DFT results

Q: What does r2SCAN give for AlGa₆N₃As₄ (#44)?
A: The cell volume per atom is 17.2 Å³/atom.